Calculated properties

Pb2TiSnO6 in P4/mmm by DFT (PBE) => hole mass (harmonic mean over directions) 0.501 m_e
CuAu-type InCuS2, -1% uniaxial strain along [100] by DFT (r2SCAN) => energy relative to the unstrained cell 0.550 meV/atom, uniaxial stress, positive in tension -0.834 GPa
MoTi in Cmmm by PET-MAD-S 1.6 (machine-learned potential) => formation energy -0.10 eV per atom
SnPbSTe in R3m, -1.5% biaxial strain in the (0001) plane by DFT (PBEsol) => lattice constant a 4.247 Å, lattice constant c 21.38 Å, density 7.242 g/cm³, mean distance to the nearest neighbour 2.961 Å, shortest distance from Sn to its first shell of neighbours 2.883 Å, longest distance from Sn to its first shell of neighbours 3.111 Å
AlNi3Fe3Sb in Amm2, -1.5% biaxial strain in the (001) plane by DFT (PBEsol) => calculated band gap 0.00 eV
ordered AlAs0.8Sb0.2 in I-4m2, -1% biaxial strain in the (001) plane by PBE+D3(BJ) => energy relative to the unstrained cell 1.583 meV/atom, mean in-plane stress, positive in tension -1.069 GPa
ordered Na0.5Li0.5S in P3m1, +0.5% biaxial strain in the (0001) plane by PBEsol+D3 (remark: doubtful) => hole mass (harmonic mean over directions) 1.262 m_e
HfGeSi2O8 in Pmmm by PET-OMAD-S (machine-learned potential) => volume 9.5 Å³ per atom
TaVCSi in R3m, +2.4% biaxial strain in the (0001) plane, other dimensions held by DFT (PBE) => density of states within about 0.2 eV of the Fermi level 0.889 states/eV per atom, mean Fermi velocity 3.508 10⁵ m/s, energy relative to the unstrained cell 16.91 meV/atom, mean in-plane stress, positive in tension 8.707 GPa
Hf2Pt2S7Se in Cm by GLLB-SC => hole mass (harmonic mean over directions) 0.727 m_e
ordered Ga0.4In0.2Al0.4N in R3m, +1% biaxial strain in the (0001) plane by DFT (PBE) => energy relative to the unstrained cell 3.189 meV/atom, mean in-plane stress, positive in tension 5.046 GPa
Al7N2P3As2 in Cm by DFT (PBEsol) => density 3.123 g/cm³, mean distance to the nearest neighbour 2.172 Å, lattice constant a 12.16 Å, lattice constant b 3.689 Å, lattice constant c 10.93 Å, β of the conventional cell 94.08 °
MnSr2S4 in I4/mmm, +2.4% biaxial strain in the (001) plane by DFT (PBEsol) => net magnetic moment 0.47 μB per atom
Mn4V3Ta3Ge6 in P-62m by DFT (PBE) => largest spin moment on one atom 2.030 μB
GeO2 in C2/c by DFT (PBE) => mean electron effective mass 0.48 electron masses
Cs2HgSe in Fm-3m by DFT (r2SCAN) => volume 40.3 Å³ per atom
CdSnS2 in P4mm, at 1 GPa by rev-vdW-DF2 => mean Fermi velocity 3.838 10⁵ m/s
ordered Hf0.5Zr0.5O2 in P-42_1m by DFT (r2SCAN) => hole mass (harmonic mean over directions) 1.939 m_e
Al8C4S3O in R3m, +1.5% biaxial strain in the (0001) plane by HSE06@PBE => calculated band gap 1.27 eV
PtSn3S8 in R-3m by DFT (PBE) (remark: doubtful) => static dielectric constant 13.2
Ta2SrLi2O7 in I4/mmm by DFT (PBE) => mean electron effective mass 0.43 electron masses
cubic perovskite ZrSrO3 by DFT-LDA (remark: doubtful: it includes the strain energy of another functional's geometry) => formation energy -3.59 eV per atom [observed: ZrSrO3 (Pnma): formation enthalpy = -422.6 kcal/mol, or -3.665 eV/atom (298 K)]
rock-salt SnSe in Fm-3m by DFT (PBEsol) (remark: without LO-TO splitting) => highest zone-center phonon frequency 40 cm⁻¹
FeS in P4/nmm by DFT-LDA => density of states within about 0.2 eV of the Fermi level 0.550 states/eV per atom, mean Fermi velocity 3.086 10⁵ m/s